{"formula": "O monovacancy close to the am-Al2O3/beta-Ga2O3(-201) heterointerface", "case": "6.0 Å into the β-Ga2O3 layer from interface 1, site with 4 gallium neighbours", "xc": "HSE06", "remark": "one site in one model; a metastable level; this method missed its lab check", "ε(+2/+1) − E_VBM(β-Ga2O3) [eV]": 3.59, "transition level below conduction band of β-Ga2O3 (+2/+1) [eV]": 0.60, "(+2/+1) charge transition level above the VBM of amorphous Al2O3 [eV]": 2.90, "thermodynamic transition level (+2/+1), energy below the conduction band minimum of amorphous Al2O3 [eV]": 2.54, "ε(+1/0) − E_VBM(β-Ga2O3) [eV]": 2.85, "transition level below conduction band of β-Ga2O3 (+1/0) [eV]": 1.34}